Simulation summary

BaCO3 in Pnma, (001) surface, 13.3 Å film | PBE+D3 | calculated energy gap: 3.6 eV
cubic AgAlLi2(110) slab in F-43m, 8.8 Å thick film | PET-OMat-S (machine-learned potential) | surface energy: 0.8 J/m^2
Li2SiO3 in Cmc21, (110) surface, 9.3 Å film | HSE06@PBE | EA: 1.2 eV
As2Sb2Br5ClI6, sheet | SevenNet-l3i5 (machine-learned potential) | mixing energy relative to isostructural AsSbCl3I3 and AsSbBr3I3 sheets: 0.232 meV per atom
orthorhombic O4Sn3Zn in Pmm2, freestanding sheet, number of layers: 2 | DFT-r2SCAN | electron band mass: 0.70 m0
hexagonal MoN in P63/mmc, Sb_{Mo} (site 2 of 2), sublattice concentration 1/16 | DFT-PBE | lattice parameter a: 2.875 Å | unit-cell edge length c: 11.61 Å | avg. dopant–NN distance (6 neighbors): 2.402 Å | change in cell volume per atom: 2.836 %
hexagonal BaTiO3 in P63/mmc, Ni substituting for Ti (site 2 of 2), 1 in 6 | DFT-HSE06 | calculated occupied-unoccupied gap: 1.967 eV
orthorhombic AsGa2Sb(010) slab in Pmc21, 7.3 Å thick film | DFT-PBE | ionization potential: 4.5 eV
monoclinic B4N3P(010) slab in Cm, 4.1 Å thick film | DFT-PBE | surface energy: 1.4 J/m^2
orthorhombic As2Ga3P in Imm2, S_{P}, sublattice concentration 1/5 | PET-OMAD-S (machine-learned potential) | substitution energy E_sub: -0.3 eV
IK, (001)-oriented film, approximately 11 Å thick, with Na on the outermost K sites | HSE06@PBE | EA: 2.5 eV
wurtzite CdTe(11-20) slab in P63mc, 11.5 Å thick film | optB88-vdW | EA: 4.1 eV [experimental value: CdTe (F-43m): electron affinity = 4.28 eV (p-type)]
monoclinic S2Se2SnTi in P2/m | PBE+D3(BJ) | lattice parameter a: 5.696 Å | unit-cell parameter b: 3.576 Å | unit-cell edge length c: 6.459 Å | ρ: 4.908 g/cc | ⟨dNN⟩: 2.527 Å | conventional-cell β: 91.80 degrees
BiSbSeS2, sheet | DFT (LDA) (remark: doubtful: it includes the strain energy of another functional's geometry) | ΔHf: -0.3 eV per atom
Pt2GeSi in Pmc21, neutral Si-on-Pt antisite (next to 2 Ge, 4 Pt and 4 Si), 32-atom cell, from the pure elements | PET-OMAD-S (machine-learned potential) | E_form: 2.3 eV
orthorhombic AsPTa2(010) slab in Imm2, 5.1 Å thick film | DFT-PBE | WF: 4.5 eV
Ti2Mo2CN in I-4m2, (100) surface, 8.4 Å film | DFT-PBEsol | WF: 4.0 eV
Ti2V2SiGe3 in Fmm2 | DFT-PBEsol | mean bond length at the Si site for 12-fold coordination: 2.742 Å
cubic Ag2O(111) slab in Pn-3m, 5.6 Å thick film | LAK | EA: 4.7 eV
tetragonal GaNaSe2(101) slab in I4/mcm, 4.9 Å thick film | DFT-PBE | ⟨dNN⟩: 2.593 Å | distance between the top and bottom atomic planes of the slab: 3.790 Å | smallest interatomic separation: 2.423 Å
cubic AlN4Sc3 in Pm-3m | DFT-PBEsol | G_VRH: 169.1 GPa | isotropic Young's modulus in the Voigt–Reuss–Hill (VRH) scheme: 402.9 GPa | ΔE_mix vs. Fm-3m ScN and Fm-3m AlN: 125.9 meV per atom | Voigt-Reuss-Hill Poisson ratio ν_VRH: 0.192 | polycrystalline P-wave velocity: 10.20 km s⁻¹ | transverse acoustic velocity vT in polycrystalline form: 6.298 km s⁻¹
Bi3SbSe3Te3 in Cm, sheet, 2 layers | DFT (LDA) (remark: doubtful) | ionization potential: 5.2 eV
LiPt in Pm-3m, neutral N interstitial, 32-atom cell, Pt-rich | PET-MAD-S 1.6 (machine-learned potential) | E_form: 2.2 eV
trigonal N2RuW in P3m1, V_{W} (q = 0) (site 1 of 2), 32-atom supercell | DFT-r2SCAN | D(E) averaged from about 0.4 eV below to about 0.4 eV above EF: 0.529 states/eV per atom
MoS6W2, V_{S} (q = 0) (next to 2 Mo and 1 W) in a sheet, supercell size: 27 atoms, reference: pure elements | PET-OMat-S (machine-learned potential) | E_form: 2.9 eV
hexagonal NbSe4W in P-6m2, V_{W} (q = 0), supercell size: 24 atoms, reference: pure elements | PET-OMat-S (machine-learned potential) (remark: doubtful: it includes the strain energy of another functional's geometry) | E_form: 4.2 eV
beta-GaSe in P63/mmc, freestanding sheet, number of layers: 3 | DFT (LDA) | EA: 4.2 eV [experimental value: GaSe (phase not stated): electron affinity = 3.35 eV]
orthorhombic GeO4Zr in Cmmm | DFT-r2SCAN | calculated energy gap: 2.0 eV
tetragonal NaPb(110) slab in P4/mmm, 7.1 Å thick film | DFT-PBEsol | ⟨dNN⟩: 3.290 Å | distance between the top and bottom atomic planes of the slab: 5.376 Å | smallest interatomic separation: 3.210 Å
orthorhombic CSi3(110) slab in Imm2, 9.7 Å thick film | DFT-PBEsol | D(E) averaged from about 0.2 eV below to about 0.2 eV above EF: 0.149 states/eV per atom
HfPtSe2Te2, V_{Te} (q = 0) (next to 1 Hf and 2 Pt) in a sheet, 36-atom supercell | r2SCAN+D3(BJ)-ATM | D(E) averaged from about 0.4 eV below to about 0.4 eV above EF: 0.206 states/eV per atom
MgRuN2 in R3m, (11-20) surface, 6.5 Å film | DFT-PBE | D(E) averaged from about 0.2 eV below to about 0.2 eV above EF: 0.489 states/eV per atom